{"formula": "Hf2NbO8Zr", "sg": "P-4m2", "case": "under uniaxial strain of -1.5% in the [110] direction", "xc": "r²SCAN", "strain averaged over the two transverse directions [%]": 0.385}
{"formula": "GaSeTeTl", "sg": "P-6m2", "case": "under uniaxial strain of -1.5% in the [1-100] direction", "xc": "PBE+D3(BJ)", "strain averaged over the two transverse directions [%]": 0.592}
{"formula": "sodium lanthanum titanate (NaLaTi2O6)", "sg": "P4/mmm", "case": "under uniaxial strain of +1.2% in the [010] direction", "xc": "GGA-PBEsol", "strain averaged over the two transverse directions [%]": -0.312}
{"formula": "hexagonal gadolinium oxide", "sg": "P-3m1", "case": "under uniaxial strain of +1.6% in the [0001] direction", "xc": "GGA-PBE", "strain averaged over the two transverse directions [%]": -0.392}
{"formula": "BiSbTl2", "sg": "P4/mmm", "case": "under uniaxial strain of -2% in the [001] direction", "xc": "GGA-PBEsol", "strain averaged over the two transverse directions [%]": 0.639}
{"formula": "wurtzite indium antimonide", "case": "under uniaxial strain of +0.8% in the [1-100] direction", "xc": "GGA-PBE", "strain averaged over the two transverse directions [%]": -0.213}
{"formula": "HfZr2N3", "sg": "I4/mmm", "case": "-0.8% uniaxial strain along [001]", "xc": "GGA-PBEsol", "strain averaged over the two transverse directions [%]": 0.133}
{"formula": "ordered Ta0.5Nb0.5C", "sg": "P-6", "case": "under uniaxial strain of +1.5% in the [0001] direction", "xc": "GGA-PBE", "strain averaged over the two transverse directions [%]": -0.571}
{"formula": "AgF8FeRb4", "sg": "C2/m", "case": "under uniaxial strain of -1% in the [010] direction", "xc": "GGA-PBEsol", "remark": "not the ground state", "strain averaged over the two transverse directions [%]": 0.249}
{"formula": "Co3NiSiPb", "sg": "P3m1", "case": "-1% uniaxial strain along [0001]", "xc": "GGA-PBEsol", "strain averaged over the two transverse directions [%]": 0.249}
{"formula": "C2N2TiW3", "sg": "P3m1", "case": "under uniaxial strain of +0.8% in the [1-100] direction", "xc": "GGA-PBEsol", "strain averaged over the two transverse directions [%]": -0.184}
{"formula": "C14 Laves phase TiFe2", "sg": "P63/mmc", "case": "+2% uniaxial strain along [11-20]", "xc": "GGA-PBEsol", "strain averaged over the two transverse directions [%]": -0.628}
{"formula": "As2EuIn2", "sg": "P63/mmc", "case": "under uniaxial strain of -1% in the [1-100] direction", "xc": "GGA-PBEsol", "strain averaged over the two transverse directions [%]": 0.305}
{"formula": "Ba3N2O12Si6", "sg": "P-3", "case": "under uniaxial strain of +2% in the [1-100] direction", "xc": "r²SCAN", "strain averaged over the two transverse directions [%]": -0.497}
{"formula": "delta-molybdenum mononitride", "sg": "P63mc", "case": "under uniaxial strain of -1% in the [0001] direction", "xc": "GGA-PBE", "strain averaged over the two transverse directions [%]": 0.320}
{"formula": "Ge2Ni2Sr", "sg": "I4/mmm", "case": "under uniaxial strain of +1% in the [001] direction", "xc": "GGA-PBE", "strain averaged over the two transverse directions [%]": -0.267}